Simulation summary

r2SCAN+rVV10//rev-vdW-DF2 predicts that the elementary step CH<sub>3</sub>CH<sub>2</sub>OH(ad) → CH<sub>2</sub>CH<sub>2</sub>OH(ad) + H(ad) on acac-modified Mo(110) (ligand density 2.3 nm⁻²) (1.75 nm² cell, acac: acetylacetonate) (remark: the same calculation in rev-vdW-DF2 missed its lab check on clean surfaces' barriers; the layer has a lower arrangement that the search missed; any barrier to entering the layer is left out) has an apparent activation barrier, referenced to the gas-phase reactant of -0.26 eV.
binary-encounter-Bethe (BEB) theory on Hartree-Fock orbitals with an ωB97M-V threshold gives gaseous InMe(SiMe3) (name: methyl(trimethylsilyl)indium) (remark: this method missed its lab check) a peak total electron-impact ionisation cross-section of 19.9 Å².
HISS gives an N dangling bond (backed by two Si) with added F near the interface of Si3N4 on the polar faces of Al0.25Ga0.75N (1.8 Å into the amorphous Si3N4 from interface 2, the N face, (000-1), of Al0.25Ga0.75N against Si3N4) (remark: one site in one model; one charge is only metastable; the glass itself may hold the carrier; a lower structure may be missing; the passivant doesn't stay bonded at the defect; the defect moves or rebonds away from this site; a nearby site is lower; a lower state of another sort isn't counted; the same calculation in HSE06 missed its lab check) an ε(-1/-2) − E<sub>VBM</sub>, Al<sub>0.25</sub>Ga<sub>0.75</sub>N of -0.29 eV.
rev-vdW-DF2 gives the surface reaction AlH(CH<sub>3</sub>)<sub>2</sub>(a) → AlH(CH<sub>3</sub>)(a) + CH<sub>3</sub>(a) on Al-terminated θ-CuAl<sub>2</sub>(001) in the presence of preadsorbed I (6.8 atoms nm⁻²) (slab area 1.46 × 10⁻¹⁴ cm² per cell) (remark: this method missed its lab check on clean surfaces' barriers; the surface itself rearranges) a reverse activation energy relative to the separately adsorbed products of 0.94 eV and an apparent activation barrier, referenced to the gas-phase reactant of -0.15 eV.
optB88-vdW//rev-vdW-DF2 gives atomic Cl adsorbed on Ru/Si-terminated CsCl-type RuSi(110) precovered with 14.4 Si per nm² (slab area 0.97 × 10⁻¹⁴ cm² per cell) (remark: the same calculation in rev-vdW-DF2 missed its lab check on clean surfaces; the surface itself rearranges) an adsorption energy, with more negative values meaning stronger binding of -3.51 eV and a shift in adsorption energy vs. the clean surface (positive if weaker) of -0.52 eV.
RPBE gives cobalt monoaluminide (CoAl) (Pm-3m) (under (123)[11-1] shear, all other stress components relaxed) (remark: the same calculation in r2SCAN missed its lab check) a theoretical shear strength at the first true-stress peak of 15.3 GPa.
BEEF-vdW + harmonic transition-state theory on rescaled rev-vdW-DF2 geometries and vibrations predicts that outward sulfur transport at the (0001)-oriented titanium surface (1.9 S/nm², subsurface (≤ 2.15 Å deep) → surface, most stable site of each) (remark: not checked against measurements; magnetic, but relaxed without spin; a whole plane shifted sideways, so it may depend on the slab's size; rough, as the saddle is mainly a motion of other atoms) has a base-10 logarithm of the rate constant in s⁻¹ at 200 °C of 11.1, a base-10 logarithm of the rate constant in s⁻¹ at 300 °C of 11.5 and a base-10 logarithm of the rate constant in s⁻¹ at 400 °C of 11.7.
RPBE on r2SCAN geometries gives vacancy-assisted Nb migration in rhodium aluminide (RhAl) (Pm-3m) (at an Al lattice site with a paired Al vacancy, rich limits bounded by the pure elements or by spontaneously forming vacancies, no competing compounds included) (remark: the same calculation in r2SCAN missed its lab check; diffusion in real samples may be far faster) an activation energy of diffusion with equilibrium vacancies, Rh-rich of 2.61 eV and an activation energy of diffusion with equilibrium vacancies, Al-rich of 4.20 eV.
PBEsol (partly with r2SCAN force constants) + T-matrix and Boltzmann transport gives Cr on C's site in 4H-SiC (P63mc) (4H polytype, quasi-cubic (k) C site, neutral, 2 unpaired electrons, Cr relaxed off the site, like an interstitial beside a vacancy, averaged over directions) (remark: the same calculation in r2SCAN missed its lab check; leaves out scattering by the defect's spin or reorientation; rough, as it's largely extrapolated to long waves; from a small supercell, whose images affect the defect strongly) a lattice thermal conductivity κ<sub>L</sub> (300 K, 1e21 defects/cm³) of 58.5 W/m·K.
r2SCAN ΔSCF on r2SCAN+rVV10 geometries gives a C atom (in C6H18N3Sn; bonded to 3 H and N; one of 6 alike) of the adsorbed product of the step O-H* + Sn(NMe2)4 → O-Sn(NMe2)3* + HNMe2 on hydroxyl-terminated bixbyite In<sub>2</sub>O<sub>3</sub>(111) with 3.4 bridging OH groups per square nanometer (surface coverage 0.56 nm⁻²) (remark: not checked against measurements; the product may have lower forms) a C 1s core-level shift relative to C bonded to 3 H and N in gas-phase Sn(NMe2)4 of -0.93 eV, an initial-state C 1s binding-energy shift vs. C bound to 3 H and N in gas-phase TDMASn of 0.19 eV and a final-state contribution to the C 1s core-level shift vs. C bonded to 3 H and N in gas-phase Sn(NMe2)4 of -1.12 eV.
rev-vdW-DF2//r2SCAN+rVV10 predicts that the removal of one surface atom as WF(g) on W(100) slab, initially bare, with F surface coverage of 2.5 atoms per square nanometre (periodic surface cell, 0.80 nm² in area) (remark: not checked against measurements; an upper bound; r2SCAN+rVV10's magnetism here may be an artefact) has a removal energy at the easiest site found, with any ligands taken from the surface of 8.87 eV.
TASK on r2SCAN geometries gives BAs (F-43m) with a substitutional cadmium concentration of 1.1×10²¹ cm⁻³ (3.12% of the boron sublattice) (periodic charge-neutral doping, pristine r2SCAN lattice constants, SOC not included) (remark: the same calculation in HSE06 missed its lab check) a calculated Δ(E<sub>C</sub> − E<sub>V</sub>) on doping for the host-like band edges of -0.297 eV.
RPBE//r2SCAN+rVV10 predicts that the reaction PH3(g) + Cl* → PH2* + HCl(g) (exchange with a surface group; the molecule's H atom bonds to the surface group's Cl atom, and the rest of the molecule stays on the surface) at a surface In atom at the trench's edge on otherwise clean InAs(001)-β2(2×4) (a neighbouring As bears H, 2.96 nm² cell) (remark: not checked against measurements) has a binding energy before reaction (negative if bound) of -0.18 eV, a reaction energy after desorption of the gaseous product, relative to the separated reactants of 1.13 eV, a reaction energy from separated reactants to separated products, best site found of 0.72 eV, a reaction energy from separated reactants to adsorbed products, before desorption of 1.06 eV and a product desorption energy of 0.07 eV.
r2SCAN ΔSCF on r2SCAN+rVV10 geometries predicts that a C atom (bonded to H, O and 2 C) of intact adsorbed AlMe2(OiPr) on F-covered α-cristobalite SiO<sub>2</sub>(101) (F coverage = 4.9 nm⁻²) (surface coverage 0.61 nm⁻²) (remark: its lab check passed, but had no case like this) has a C 1s binding energy (referenced to the vacuum level of the adsorbate-free surface, calibrated to one measured line) of 293.27 eV.
HSE06 on r2SCAN geometries gives a Ga atom (bonded to 4 O; 3.72 Å from the defect) at interstitial H (charge -1; as H on metal; nearest metals Zn at 1.7 Å, Ga at 1.8 Å, Zn at 3.1 Å, Zn at 3.2 Å and Ga at 3.2 Å) in a-GaZnO (Ga:Zn = 1:1) (remark: such values missed their lab check; a learned potential made the glass; usually not the lowest form at this charge) a quadrupole interaction constant C_Q of the ⁷¹Ga nucleus of 27.9 MHz.
optB88-vdW on rev-vdW-DF2 geometries predicts that an ordered monolayer of the phosphonic acid C8H19O3P (R-PO(OH)2 → RPO3H* + ½ H2, R = octyl) on clean rhodium (111) surface (coverage 4.02 molecules nm⁻², 1 per surface cell) (remark: this kind of calculation missed its lab check; such changes were mostly too negative; noisy by about 0.05 eV) has a work function change upon coating of -1.60 eV.
DD-RSH-CAM gives a Na dopant on a Ga site (NaGa) in ordered Ga<sub>0.5</sub>Al<sub>0.5</sub>Sb (P-4m2) (ordered alloy) (remark: spin-orbit coupling matters here, and is left out; may be too deep) a (0/-) thermodynamic transition level above the valence band edge of 0.19 eV, a (0/-) thermodynamic transition level below the conduction band edge of 0.97 eV, a (-/2-) thermodynamic transition level above the valence band edge of 0.56 eV and a (-/2-) thermodynamic transition level below the conduction band edge of 0.60 eV.
r2SCAN gives cleavage fracture on a (111) plane decorated with Sc_Co substitutional defects in cobalt disilicide (CoSi<sub>2</sub>) (Fm-3m) (C1 fluorite type, Sc density 2.05 nm⁻² (1/4 planar primitive cells), cell kept neutral, split between atomic planes 1.53 Å apart, Si as the outermost layer on each side) a cleavage stress σ at an opening of 0.25 Å (unrelaxed) of 24.1 GPa, a cleavage stress σ at an opening of 0.45 Å (unrelaxed) of 28.0 GPa, a cleavage stress σ at an opening of 0.65 Å (unrelaxed) of 25.3 GPa, a cleavage stress σ at an opening of 0.9 Å (unrelaxed) of 19.2 GPa, a cleavage stress σ at an opening of 1.4 Å (unrelaxed) of 7.00 GPa and a cleavage stress σ at an opening of 2.2 Å (unrelaxed) of 2.05 GPa.
r2SCAN+rVV10//rev-vdW-DF2 predicts that cleavage of Si<sub>2</sub>H<sub>6</sub>* into SiH<sub>3</sub>SiH<sub>2</sub>* + H* on a Mo<sub>3</sub>Si(110) slab terminated by Si and pre-covered by 3.7 N(CH<sub>3</sub>)<sub>2</sub> per nm² (slab area 1.35 × 10⁻¹⁴ cm² per cell) (remark: the same calculation in rev-vdW-DF2 missed its lab check on clean surfaces' barriers; the layer rearranges into a higher form than its reference, and a lower one may exist; an adsorbate has partly split; the saddle has no imaginary mode on a rigid slab; the search may have missed a lower arrangement of the layer) has a reverse activation energy relative to the separately adsorbed products of 0.49 eV.
rev-vdW-DF2 predicts that the band of the bend of NH bonded to three Al (the higher in wavenumber of 2 such; one mode per cell) at the reacting site after the step O-H* + HfCl4 → O-HfCl3* + HCl on OH/H-terminated AlN(10-10) (one OH on each surface Al, one H on each surface N) (computational cell 0.9 nm² in area) (remark: not checked against measurements; the product may have lower forms) has an I<sub>IR</sub> per cell (E ⊥ surface) of 0.0 km/mol.
r2SCAN with semicore states predicts that an O atom (bonded to 1 In, 1 Ga and 1 Zn at 1.84 to 2.11 Å) in In-Ga-Zn oxide (amorphous, 5:1:3 metal atomic ratio) (defect-free, melt-quenched sample 5) (remark: such values missed their lab check; a learned potential made the glass) has a ¹⁷O quadrupolar coupling constant C_Q of 5.45 MHz.
ωB97M-V//ωB97X-D3(BJ) predicts that the gas-phase dissociative electron attachment e⁻ + Ga(OH)(Me-amd)2 → Ga(OH)(Me-amd) + Me-amd⁻ (Me-amd: N,N'-dimethylacetamidinato) (remark: not checked against measurements) has a reaction threshold energy from thermochemistry at 0 K of 2.02 eV.
collision-limit rate theory on CCSD(T)//ωB97X-D3(BJ) gives the gas-phase ligand exchange Hf(CH3)2Cl2 + Al(CH3)3 → Hf(CH3)3Cl + Al(CH3)2Cl (remark: not checked against measurements; no saddle was found, and the real rate may be far lower; a second search found a slower path, over a saddle) a log10 of an upper bound on the high-pressure-limit rate coefficient in cm³ molecule⁻¹ s⁻¹ at 100 °C of -13.6, a log10 of an upper bound on the high-pressure-limit rate coefficient in cm³ molecule⁻¹ s⁻¹ at 200 °C of -12.5, a log10 of an upper bound on the high-pressure-limit rate coefficient in cm³ molecule⁻¹ s⁻¹ at 300 °C of -11.8 and a log10 of an upper bound on the high-pressure-limit rate coefficient in cm³ molecule⁻¹ s⁻¹ at 400 °C of -11.3.
TASK gives an O vacancy with added F near the interface of orthorhombic Hf0.5Zr0.5O2(100) on amorphous SiO2 (5.9 Å into the orthorhombic Hf0.5Zr0.5O2 from interface 1) (remark: one site in one model; shallow levels aren't counted) a favored charge state at E<sub>F</sub> = E<sub>V</sub> of orthorhombic Hf<sub>0.5</sub>Zr<sub>0.5</sub>O<sub>2</sub> of 1 e and a q<sub>stable</sub> at E<sub>F</sub> = E<sub>CBM</sub> of orthorhombic Hf<sub>0.5</sub>Zr<sub>0.5</sub>O<sub>2</sub> of 0.00 e.